Calculated properties

1. ZrNbCN (P4/mmm), neutral Zr vacancy, +3.6% biaxial strain in the (001) plane of the ordered structure, 32-atom supercell, referenced to the pure elements: PET-OMAD-S (machine-learned potential) ΔE_f 4.7 eV
2. Pt4TeS3Se4 (P3), neutral Se vacancy (site 1 of 2), 36-atom cell, μ_i = μ_i(pure element): rev-vdW-DF2 (remark: doubtful: it includes the strain energy of another functional's geometry) ΔE_f 1.9 eV
3. InGa2Al3N6 (P3m1), neutral Al vacancy (site 3 of 3), 36-atom cell, μ_i = μ_i(pure element): PBE (remark: doubtful) ΔE_f 8.6 eV
4. PtTe (R-3m), neutral Pt antisite on the Te site, 28-site supercell, μ_Te at the Te-rich limit: PET-OMat-S (machine-learned potential) ΔE_f 2.9 eV